In2GeS5 (P1) | SCAN | hole conductivity effective mass (directional harmonic mean) 0.879 m_0
Sr2PtPdPb4 (Amm2) | PET-MAD-S 1.6 (machine-learned potential) (remark: without LO-TO splitting) | highest phonon wavenumber at q = 0 (without LO–TO splitting) 130 cm^-1
Al4Cu2Fe (R3m), R3m order with 75% unlike pairs | DFT (PBEsol) | total energy with respect to the R-3m configuration with 100% unlike-atom pairs 38.58 meV per atom
Sr4Cr3O10 (I4/mmm), +1.6% biaxial strain in the (001) plane, other dimensions held | DFT (PBEsol) (remark: not the ground state) | net magnetic moment μ 0.35 μB per atom